[hybrid DFT (HSE06)] zinc-blende cadmium(II) sulfide, rhodium substituting for cadmium (remark: less sure for a partly filled d or f shell): E(0/+1) - E_VBM = 0.46 eV, E_CBM - E(0/+1) = 1.65 eV
[DFT (r2SCAN)] wurtzite gallium mononitride [#186], tin–zinc complex (Sn_Ga–Zn_Ga), q = 0 (remark: such values missed their lab check, which had only other elements): initial-state Ga 2p BE shift vs. the perfect crystal (avg. of 2 atoms, 3.5 Å from defect center) = -0.17 eV, Ga 2p initial-state CLS (binding-energy scale, perfect-crystal reference) of one atom at a distance of 4.0 Å from the defect centre = -0.18 eV, initial-state Ga 2p BE shift vs. the perfect crystal (avg. of 2 atoms, 4.2 Å from defect center) = -0.18 eV, Ga 2p initial-state CLS (binding-energy scale, perfect-crystal reference) of one atom at a distance of 4.5 Å from the defect centre = -0.21 eV, Ga 2p initial-state CLS (binding-energy scale, perfect-crystal reference) of one atom at a distance of 4.6 Å from the defect centre = -0.20 eV
[RPBE] WPt2 [Immm] (remark: not checked against measurements): Sharvin conductance per unit area through the (001) plane = 0.509 ×10¹⁵ S/m², Sharvin conductance per unit area through the (100) plane = 1.17 ×10¹⁵ S/m², Sharvin conductance per unit area through the (010) plane = 0.717 ×10¹⁵ S/m², Sharvin conductance per unit area through the (110) plane = 1.03 ×10¹⁵ S/m², Sharvin conductance per unit area through the (101) plane = 1.12 ×10¹⁵ S/m², Sharvin conductance per unit area through the (011) plane = 0.680 ×10¹⁵ S/m²
[hybrid DFT (HSE06)] As2Se3 (arsenic(III) selenide) [#12], vanadium substituting for arsenic, Wyckoff letter i, multiplicity 4, bonded to 6 Se, mean bond length 2.68 Å (remark: this method missed its lab check on levels): full width at half maximum of the emission band at 300 K for hole capture at charge -1 = 0.26 eV
[RPBE ΔSCF on r²SCAN+rVV10 geometries] Ru(0001) slab with an ordered (2×2) overlayer of O adatoms in threefold hcp positions (¼ monolayer), surface Ru atom (bonded to O and 9 Ru, and to N of the adsorbate; 1.1 Å below the adsorbate-free surface's top heavy atom; one of 2 alike) beside intact adsorbed NH, at a coverage of 0.99/nm²: Ru 3d5/2 binding energy (referenced to the Fermi level, calibrated to one measured line) = 280.26 eV, Ru 3d5/2 core-level shift with respect to the substrate line = 0.27 eV
[hybrid DFT (HSE06)] Al8 As7 Sb1 [#216], hydrogen substituting for arsenic, ordered-alloy host, Wyckoff position 24g, coordinated by 4 Al atoms (mean bond length 2.47 Å): nearest-neighbour distance d_NN of H (neighbour: Al), charge -2 = 1.63 angstrom, displacement of H from the lattice site in charge state -2 = 1.15 angstrom
[PBEsol on HSE06 geometries] C (carbon) [#227], oxygen–oxygen complex (O_C–O_C), charge +1, spin 1/2, about Cs symmetry, nucleus: O with 3 C at 1.50 to 1.53 Å, part of the defect, 2.99 Å from the atom with the most spin: isotropic ¹⁷O HFCC = -48.8 MHz, ¹⁷O anisotropic hfi parameter (A∥ − a)/2 = -0.46 MHz, ¹⁷O quadrupolar coupling constant C_Q = 15.0 MHz, spin-up minus spin-down electron count in the atom's Voronoi cell = 0.007 electrons
[r²SCAN-D4/SMD//B3LYP-D4 with no outer waters and a literature proton hydration energy] aqueous half-reaction [VOF3(OH)(H2O)]⁻ + e⁻ ⇌ [VOF3(OH)]²⁻ + H2O (remark: the same calculation in ωB97M-V/SMD missed its lab check; the method's mean absolute error on like measurements is 0.26 V): standard reduction potential vs. SHE = -0.22 V
[rev-vdW-DF2] Si (001) (2×1 phase, H-capped elsewhere), band of the symmetric Si-H stretch of SiH3 bonded to Si (one mode per cell) at the reacting site after the step SiH3Cl(g) → SiH3* + Cl* (at the two atoms of one dimer (bare Si and bare Si)), lateral cell size 2.4 nm² (remark: the product may have lower forms): mean bond distance of the stretching bonds = 1.497 angstrom
[HISS] a Si dangling bond (backed by two Si and one O) with added F near the interface of HfO2/SiO2 on Si(001) (model 2), 0.6 Å into the Si from interface 1, the upper (001) face of Si against SiO2 (remark: one site in one model; the site was built around H, so may be tight; a lower structure may be missing; not checked against measurements): passivation reaction energy referenced to molecular F2 (E_F at Si mid-gap, negative = exothermic) = -5.70 eV, E(products) − E(reactants) for passivation by HF yielding 1/2 H2, with ε_F at silicon midgap = -2.66 eV
[LAK on r²SCAN geometries] amorphous ternary oxide containing gallium and zinc in a mole ratio of 1 to 1, H atom (neighbours Ga at 1.69 Å (which has 2 O), Zn at 1.90 Å (3 O), Zn at 1.90 Å (4 O); nearest O at 2.47 and 2.55 Å) at an O vacancy holding one H (charge -1; as H on metal; the missing O was bonded to 2 Ga and 2 Zn; nearest metals Ga at 1.1 Å, Ga at 1.7 Å, Zn at 2.3 Å, Zn at 2.4 Å and Zn at 3.5 Å) (remark: such values missed their lab check, which had only other elements; a learned potential made the glass; metals trap two of the electrons): C_Q(²H) = 0.047 MHz, asymmetry parameter η of the electric field gradient tensor = 0.59
[transition-state theory on RPBE//r²SCAN+rVV10] bare (111)-oriented bixbyite Y2O3 surface, etch step *Y + *OH + HCl(g) → *Y-Cl + H2O(g) (HCl turning OH into H2O; once the site has reacted with 1 HCl), periodic slab with a lateral area of 1.94 nm² (remark: not checked against measurements): log10(r/s⁻¹) for barrier crossing per vacant site from the gas at 1 Torr and 25 °C = -7.5, log10(r/s⁻¹) for barrier crossing per vacant site from the gas at 1 Torr and 250 °C = -3.1, log10(r/s⁻¹) for barrier crossing per vacant site from the gas at 1 Torr and 600 °C = -0.6
[rev-vdW-DF2] decomposition of adsorbed SiCl2N(C(CH3)(NCH3))(CH3) to adsorbed N,N'-dimethylacetamidinate and adsorbed SiCl2 over the Co/Si-terminated (110) surface of CoSi2, Me-amd: N,N'-dimethylacetamidinate: N-Si bond length in the transition state (breaking bond) = 2.43 angstrom, magnitude of the imaginary vibrational wavenumber at the saddle point, slab kept rigid = 130 cm⁻¹, net QTAIM charge on the adsorbate in the transition state = -0.42 e, E_ZPE(TS) − E_ZPE(IS) = -0.01 eV
[r²SCAN+rVV10//rev-vdW-DF2] the reaction MoO2Br2* + SiI3* → MoO2Br* + SiBrI3* on Mo/Si-terminated tetragonal MoSi2(110) (remark: the same calculation in rev-vdW-DF2 missed its lab check; a much lower path may exist): E_a relative to separately adsorbed reactants = 1.47 eV
[r²SCAN+rVV10] densified a-SiO2, reaction Si-O + H2 → Si-H + H-O of one molecule with one Si-O bond, host alone without the guest molecule, one representative 1.62 Å bond in a 137° Si–O–Si linkage, with 4 O ligands on the Si to be attacked and 2 Si on the leaving O (remark: the glass is a bond-switching model): q_Bader(attacked Si) = 3.27 e, net atomic charge of the leaving O from Bader analysis = -1.63 e
[DFT (PBEsol)] B diffusion along the Σ7 (321)[-111] symmetric tilt grain boundary in bcc Mo (remark: the same calculation in r2SCAN missed its lab check): relative energy of substitutional B, referenced to the most stable B state there = 1.04 eV, interstitial B energy relative to the most stable B site there = 0.00 eV
[harmonic transition-state theory on rev-vdW-DF2] CHCHCCHCHCHCCH* dissociation into CHCCHCHCHCCH* and CH* on Rh(100) (remark: this method missed its lab check on barriers): log10 k_f(200 °C) in s⁻¹ = 2.1, log10 k_f(300 °C) in s⁻¹ = 4.1, log10 k_f(400 °C) in s⁻¹ = 5.5, log10 of the reverse rate constant in s⁻¹ at 300 °C, per site at unit coverages = -1.9
[r²SCAN+rVV10] non-polar orthorhombic HfO2 (space group Pbcn) doped with 6.25 cat.% Tm and charge-balanced by oxygen vacancies on 1.56% of oxygen sites, zero stress, one Hf30Tm2O63 special quasirandom structure (SQS): CN_eff(Tm) = 5.4, average first-shell bond length of Tm = 2.199 angstrom, CN_eff(Hf) = 5.7, average first-shell bond length of Hf = 2.078 angstrom, CN_eff(O) = 2.9, average first-shell bond length of O = 2.083 angstrom
[r²SCAN on r²SCAN+rVV10 geometries] 2H-WS2:I (P63/mmc, [I] = 7.7×10²⁰ cm⁻³, 2.08% of S sites), layered bulk, neutral dopants in a periodic supercell, undoped r2SCAN+rVV10 lattice parameters, without SOC (remark: not checked against measurements; its carriers are neither clearly free nor bound): ΔE_VBM (doped minus undoped, host cores aligned) = -0.020 eV, unfolded spectral weight of the valence band maximum = 99 %, I character at the top of the valence band = 0.2 %, CBM energy of the doped crystal relative to the pristine CBM, after alignment at the host cores = -0.102 eV, Bloch spectral weight of the CB edge = 92 %, I-projected weight of the conduction-band edge = 2.5 %
[DD-PBE0 on HSE06 geometries] rock-salt magnesium monoxide, gallium–gallium complex (Ga_Mg–Ga_Mg), charge -1, spin 1/2, about C2h symmetry, nucleus: Ga with 5 O at 2.13 to 2.44 Å, part of the defect and with the most spin, mean of 2 alike (remark: this charge is never the stable one): ⁶⁹Ga quadrupole coupling constant = 8.47 MHz, spin-up minus spin-down electron count in the atom's Voronoi cell = 0.261 electrons
[r²SCAN+rVV10] a free-standing (100) film of 6 cation layers cut from cubic (Fm-3m) HfO2, with 2 H2O taken up on each face per 25 Å² cell (remark: this method missed its lab check; the film left that phase as it relaxed, and what it became depends on the search; the bare film was held to its symmetry): total-energy change on adsorption per H2O added to the pristine slab (negative if stabilizing) = -2.782 eV
[DD-PBE0 on HSE06 geometries] 4H-SiC [P63mc], C on Si's site next to P on Si's site, 4H polytype, charge 0, spin 1/2, on the quasi-cubic site of Si and the quasi-cubic site of Si, about C1 symmetry, nucleus: Si with 4 C at 1.88 to 1.90 Å, 2.67 Å from the atom with the most spin (remark: this charge is never the stable one; the isotropic part lacks core polarization): A_iso(²⁹Si) = -48.6 MHz, anisotropic ²⁹Si hyperfine constant b (A∥ = a + 2b) = -2.99 MHz
[a mean-field microkinetic model on r²SCAN+rVV10//rev-vdW-DF2 (worse than guessing on published processes)] thermal ALD of TiAl on Al-terminated γ-TiAl(110) from Ti(N(CH3)2)2Cl2, then Al(CH3)3, then H2, doses: 10 Pa for 2 s then 100 Pa for 10 s then 100 Pa for 10 s, with 5 s purges (remark: this model missed its lab check; growth from the precursor alone may be false; the model has no sink for the precursor's carbon, so any that stays limits growth; saturation is unsure, as dense layers rebuild the surface; the slab's lower magnetic state isn't used; no growth of TiAl, with solid TiC favoured; that may be false, as this functional puts deposition too far uphill): net growth per cycle of aluminum at a deposition temperature of 200 °C = 0.051 atoms/nm², net growth per cycle of titanium at a deposition temperature of 200 °C = 0.00 atoms/nm²
[ωB97M-V//ωB97X-D3(BJ)] gas-phase ion-pair formation e⁻ + AsMe2(NHtBu) → AsMe2⁻ + NHtBu⁺ (rearranged) + e⁻ (remark: not checked against measurements): thermochemical threshold E_th(0 K) = 6.99 eV